First-principles data

Within r²SCAN, N-doped tetragonal (P42/nmc) HfO2 with N on 6.25% of anion sites and charge-compensating O vacancies on 3.12% of O sites (variable-cell relaxation to zero stress, Hf32O58N4 supercell) (remark: the same calculation in r2SCAN+rVV10 missed its lab check; the tetragonal cell is distorted, and is tetragonal only on average) is found to have a direction-averaged clamped-strain static permittivity of 31.4, a lowest principal clamped static permittivity ε^S of 20.6, a middle principal static relative permittivity at fixed strain of 35.8 and a largest principal static dielectric constant at fixed strain of 37.9. A Zn atom (bonded to 4 O; 3.68 Å from the defect) at an O vacancy (charge +2; the missing O was bonded to 2 In, 1 Ga and 1 Zn; nearest metals Zn at 2.0 Å, In at 2.4 Å, Ga at 2.6 Å, In at 2.8 Å and Zn at 3.2 Å) in a-InGaZnO4 (cooling rate 3 K/ps) was studied in HSE06 on r²SCAN geometries (remark: such values missed their lab check; a learned potential made the glass), where its ⁶⁷Zn quadrupolar coupling constant C_Q equals -21.5 MHz. Within GGA-PBEsol, the band of the C-C stretch of CH bonded to two C and Hf (the higher in wavenumber of 2 such; 2 modes per cell) at the reacting site after the step N-H* + HfCp(NMe2)3 → N-Hf(C5H5)(NMe2)2* + HNMe2 on β-Si3N4(0001) with surface densities of 6.0 nm⁻² for NH2 and 6.0 nm⁻² for NH (1.5 nm² per periodic cell) (remark: the product may have lower forms) is found to have a d_avg of the bonds involved in the stretching mode of 1.417 angstrom. O on Ge's site in diamond-cubic Ge [Fd-3m] (charge -1, 1 unpaired electron, O relaxed off the site, like an interstitial beside a vacancy, no free-carrier scattering) was studied in r²SCAN + T-matrix and Boltzmann transport (remark: this method missed its lab check on dopants that give free carriers; leaves out scattering by the defect's spin or reorientation; rough, as it's largely extrapolated to long waves; rough, as an atom is too loosely held to be harmonic), where its lattice thermal conductivity at 300 K for a defect concentration of 1 × 10²¹ cm⁻³ equals 6.92 W m-1 K-1.